First-principles data

When the Ta_Ru-C_i pair in ruthenium in P63/mmc (96-site supercell, 3.60 Å apart, sharing 2 host neighbours, C beside 6 Ru) is calculated with r2SCAN meta-GGA, the d_min(C-Ru) is 1.99 Å.